Ga2AlInAs3Sb (Pmm2) / PBEsol / volume: 25.4 Å³ per atom
CuPt (C2/m, monoclinic), (100) face, 6.6 Å film / r2SCAN / surface energy: 1.96 J/m²
ordered In0.5AlGa0.5O3 (R3, rhombohedral), neutral In vacancy, 40-atom cell / PBE / net spin moment of the cell: 3 μB / largest spin moment on one atom: 0.429 μB
ZnSiO3 (C2/m, monoclinic), (100) face, 17.8 Å film / LDA / electron affinity: 5.16 eV